Calculations on rhombohedral B6EuNi12 (R-3m) with r²SCAN yield a mean Bader basin volume (Eu) of 17.5 Å³, a mean Bader basin volume (Ni) of 10.5 Å³ and a mean Bader basin volume (B) of 7.9 Å³.